Computed values

GeSe₂ (amorphous), reaction Se-Se + HCl → Se-Cl + H-Se of one molecule with one Se-Se bond, at one 2.35 Å bond picked as typical, with the attacked Se bonded to 1 Se and 1 Ge, and the leaving Se to 1 Se and 1 Ge at an angle of 96° to the bond, at the transition state
functional: r²SCAN+rVV10
remark: a learned potential made the glass; other bonds change too; the highest of 2 saddles; the attacked bond doesn't fully break
q_Bader(attacked Se): 0.15 e
Bader charge on the leaving Se atom: -0.33 e
Bader charge of the chlorine from the molecule: -0.48 e
net Bader charge on the transferring H: 0.06 e

amorphous As2Se3, reaction Se-Se + H2 → Se-H + H-Se of one molecule with one Se-Se bond, at one 2.37 Å bond picked for a low product, with the attacked Se bonded to 1 Se and 1 As, and the leaving Se to 1 Se and 1 As at an angle of 97° to the bond, with the molecule beside it, before it reacts
functional: r²SCAN+rVV10
remark: a learned potential made the glass
q_Bader(attacked Se): -0.14 e
Bader charge on the leaving Se atom: -0.16 e
q_Bader(attacking H of the molecule): -0.01 e
net Bader charge on the transferring H: -0.02 e